Formula	Space group	System	Theory	Remark	Binding energy E$_{b}$ of the defect pair (negative for attraction) [eV]
Ba$_{9}$LaAu$_{4}$Bi$_{2}$	No. 1	near configuration	r2SCAN	doubtful: the reference from which the result counts may be unsound	-0.314
Zn10S2TeSe7	P1	close pair	Stillinger-Weber (force field)	doubtful: the cell, or its vacuum, may be too small for this result	-0.009
Ga$_{8}$BiSe$_{7}$	No. 12	near configuration	HSE06+D3(BJ)	doubtful: it includes the strain energy of another functional's geometry	-0.767
In4Ga2B2As7N	P1	close pair	r2SCAN	doubtful: the reference from which the result counts may be unsound	-0.080
Ba7Tl12Zn2S14	P1	far pair	PET-OMat-S (machine-learned potential)	doubtful: it includes the strain energy of another functional's geometry	-0.362
Ga$_{9}$Al$_{6}$P$_{3}$As$_{10}$Te$_{2}$	No. 1	long dopant–dopant distance	BEEF-vdW	doubtful: it includes the strain energy of another functional's geometry	0.129
Pd9PtAl4	P1	close pair	r2SCAN+D3(BJ)	doubtful: it includes the strain energy of another functional's geometry	0.164
Cs6Li9S2Br13	P1	middle pair	r2SCAN	-	-1.738
Ti$_{7}$PtC$_{5}$	No. 8	long dopant–dopant distance	HSE06	doubtful: it includes the strain energy of another functional's geometry	1.030
Ir$_{14}$PtAl$_{3}$	No. 6	long dopant–dopant distance	HISS	doubtful: it includes the strain energy of another functional's geometry	0.136
ReGe$_{5}$N$_{6}$O$_{3}$	No. 1	near configuration	r2SCAN+rVV10	doubtful: it includes the strain energy of another functional's geometry	-1.210
CsK$_{11}$Ga$_{12}$H$_{12}$	No. 1	long dopant–dopant distance	MACE-MPA-0 (machine-learned potential)	-	-0.031